Simulation summary

DFT (PBEsol) gives EuPbS2 in R-3m (on the lattice of YbPbS2) (remark: doubtful) a density of electronic states g(E) within roughly 0.2 eV on either side of the Fermi level of 0.195 states/eV per atom and a spin polarization near EF of 97.25 %.
TPSS predicts that TlSrWNbO6 in F-43m has a density of electronic states g(E) within roughly 0.2 eV on either side of the Fermi level of 0.247 states/eV per atom.
DFT (PBE) predicts that Heusler ZnCo2Ge has a density of electronic states g(E) within roughly 0.2 eV on either side of the Fermi level of 0.692 states/eV per atom and a Fermi velocity averaged over the Fermi surface of 2.469 10⁵ m/s.
DFT (PBE) gives L10-ordered MnGa a density of electronic states g(E) within roughly 0.2 eV on either side of the Fermi level of 0.471 states/eV per atom, a Fermi velocity averaged over the Fermi surface of 5.241 10⁵ m/s, a spin polarization near EF of -27.84 % and a maximum spin magnetic moment on a single atom of 2.467 Bohr magnetons.
DFT-LDA predicts that TaMoSe2Te2 in P-6m2 has a density of electronic states g(E) within roughly 0.2 eV on either side of the Fermi level of 0.843 states/eV per atom.
r2SCAN meta-GGA gives TiNbO4 in P-4m2 a density of electronic states g(E) within roughly 0.2 eV on either side of the Fermi level of 0.554 states/eV per atom, a spin polarization near EF of 97.70 % and a maximum spin magnetic moment on a single atom of 0.536 Bohr magnetons.
DFT (PBEsol) predicts that SrPt2As2 in P4/nmm (-2.4% biaxial strain in the (100) plane) has a density of electronic states g(E) within roughly 0.2 eV on either side of the Fermi level of 0.511 states/eV per atom and a mean in-plane stress (negative in compression) of -3.775 GPa.
DFT (PBEsol) predicts that PtSn in P6_3/mmc (cell parameters taken from AuSn) has a density of electronic states g(E) within roughly 0.2 eV on either side of the Fermi level of 0.435 states/eV per atom, a Fermi velocity averaged over the Fermi surface of 8.673 10⁵ m/s, an orientationally averaged unscreened plasma frequency of 6.638 eV, an ab-plane unscreened plasma frequency of 7.301 eV, a free-carrier plasma energy in the c direction of 5.060 eV and a ρ × λ (directional average) of 10.73 10⁻¹⁶ Ω m².
LDA (VWN) predicts that SnNiPF in P4/mmm has a density of electronic states g(E) within roughly 0.2 eV on either side of the Fermi level of 1.141 states/eV per atom, a Fermi velocity averaged over the Fermi surface of 2.230 10⁵ m/s, a spin polarization near EF of -77.65 % and a maximum spin magnetic moment on a single atom of 0.650 Bohr magnetons.
rSCAN predicts that TaVH in Cm (+0.5% biaxial strain in the (001) plane) has a density of electronic states g(E) within roughly 0.2 eV on either side of the Fermi level of 0.593 states/eV per atom and a Fermi velocity averaged over the Fermi surface of 4.639 10⁵ m/s.
DFT (PBEsol) predicts that Au3Cu in Pm-3m (+1% biaxial strain in the (001) plane) (remark: doubtful) has a density of electronic states g(E) within roughly 0.2 eV on either side of the Fermi level of 0.263 states/eV per atom.
DFT-LDA gives Sc2SeTe2 in R-3m a density of electronic states g(E) within roughly 0.2 eV on either side of the Fermi level of 0.134 states/eV per atom, a Hill shear modulus of 27.69 GPa, a Hill-averaged Young's modulus of 67.65 GPa, a C11 of 91.81 GPa, a C12 of 20.21 GPa and a C13 of 19.75 GPa.
DFT (PBEsol) predicts that AlB2-type ScB2 has a density of electronic states g(E) within roughly 0.2 eV on either side of the Fermi level of 0.307 states/eV per atom and a Fermi velocity averaged over the Fermi surface of 6.103 10⁵ m/s.
DFT (PBE) gives MoN in P-62m (cell parameters taken from TaN) a density of electronic states g(E) within roughly 0.2 eV on either side of the Fermi level of 1.004 states/eV per atom.
revPBE+D3(BJ) predicts that CsCl-type MgAu ((111) biaxial strain, ε = -1.5%) has a density of electronic states g(E) within roughly 0.2 eV on either side of the Fermi level of 0.274 states/eV per atom, a Fermi velocity averaged over the Fermi surface of 13.52 10⁵ m/s, a ΔE vs. the undeformed cell of 5.338 meV/atom and a mean in-plane stress (negative in compression) of -3.445 GPa.
WC predicts that Ni6SbTe2 in I4mm has a density of electronic states g(E) within roughly 0.2 eV on either side of the Fermi level of 0.769 states/eV per atom.
DFT (PBEsol) predicts that HfZrTi2N4 in Pmmm ((010) biaxial strain, ε = +1.6%) has a density of electronic states g(E) within roughly 0.2 eV on either side of the Fermi level of 0.407 states/eV per atom and a mean in-plane stress (negative in compression) of 9.335 GPa.
WC gives Ti2CSn MAX phase (+4.5% shear, axes [0001] and [1-100]) a density of electronic states g(E) within roughly 0.2 eV on either side of the Fermi level of 0.466 states/eV per atom, a ΔE vs. the undeformed cell of 9.423 meV/atom and a σ_shear of 4.465 GPa.
r2SCAN meta-GGA predicts that Nb4AsP3 in C2 (remark: doubtful) has a density of electronic states g(E) within roughly 0.2 eV on either side of the Fermi level of 0.102 states/eV per atom.
WC predicts that tetragonal NbRu (+0.5% strain applied along the [110] axis) has a density of electronic states g(E) within roughly 0.2 eV on either side of the Fermi level of 1.159 states/eV per atom and a Fermi velocity averaged over the Fermi surface of 4.658 10⁵ m/s.
SCAN gives AlCu in R-3m (remark: doubtful) a density of electronic states g(E) within roughly 0.2 eV on either side of the Fermi level of 0.279 states/eV per atom and a Fermi velocity averaged over the Fermi surface of 8.722 10⁵ m/s.
DFT (PBEsol) predicts that FePt2Ni in P4/mmm has a density of electronic states g(E) within roughly 0.2 eV on either side of the Fermi level of 0.850 states/eV per atom, a Fermi velocity averaged over the Fermi surface of 3.219 10⁵ m/s, a spin polarization near EF of -52.43 % and a maximum spin magnetic moment on a single atom of 3.139 Bohr magnetons.
PBE+D3(BJ) gives NbSn2S6 in P-3m1 (cell parameters taken from VSn2S6) a density of electronic states g(E) within roughly 0.2 eV on either side of the Fermi level of 0.263 states/eV per atom.
WC predicts that YNbCoAu in Amm2 (+1.5% strain applied along the [001] axis) has a density of electronic states g(E) within roughly 0.2 eV on either side of the Fermi level of 0.530 states/eV per atom and a Fermi velocity averaged over the Fermi surface of 3.458 10⁵ m/s.
BLYP predicts that YCoGa5 in P4/mmm (pressurized to 1.5 GPa) has a density of electronic states g(E) within roughly 0.2 eV on either side of the Fermi level of 0.304 states/eV per atom.
optB86b-vdW predicts that SnPbGe2 in P-4m2 ((110) biaxial strain, ε = -1.5%) (remark: doubtful) has a density of electronic states g(E) within roughly 0.2 eV on either side of the Fermi level of 0.127 states/eV per atom.
DFT (PBEsol) predicts that TlCuTiN2 in P-4m2 has a density of electronic states g(E) within roughly 0.2 eV on either side of the Fermi level of 0.218 states/eV per atom.
DFT (PBEsol) predicts that MgZrBi2 in R-3m has a density of electronic states g(E) within roughly 0.2 eV on either side of the Fermi level of 0.432 states/eV per atom and a Fermi velocity averaged over the Fermi surface of 4.909 10⁵ m/s.
DFT-LDA predicts that Mn2Ir4HgGe in R-3m ((0001) biaxial strain, ε = +1.5%) has a density of electronic states g(E) within roughly 0.2 eV on either side of the Fermi level of 0.641 states/eV per atom, a spin polarization near EF of 85.73 % and a maximum spin magnetic moment on a single atom of 3.345 Bohr magnetons.
r2SCAN meta-GGA predicts that IrRuSi2 in Pmn2_1 (cell parameters taken from IrNiSi2) has a density of electronic states g(E) within roughly 0.2 eV on either side of the Fermi level of 0.677 states/eV per atom.
DFT (PBEsol) gives W2AgNi in Pmmm a density of electronic states g(E) within roughly 0.2 eV on either side of the Fermi level of 1.023 states/eV per atom and a Fermi velocity averaged over the Fermi surface of 3.734 10⁵ m/s.
DFT (PBEsol) gives Mg4Ni3 in C2/m (-3% biaxial strain in the (001) plane) a density of electronic states g(E) within roughly 0.2 eV on either side of the Fermi level of 0.606 states/eV per atom, a ΔE vs. the undeformed cell of 6.371 meV/atom and a mean in-plane stress (negative in compression) of -2.022 GPa.